compound	symmetry	case	theory	longest center-to-vertex distance in the Ga coordination polyhedron [angstrom]	average Poisson strain [%]
orthorhombic ThCoGa₄	Cmcm	-3% [001] uniaxial strain	r2SCAN	3.193	0.995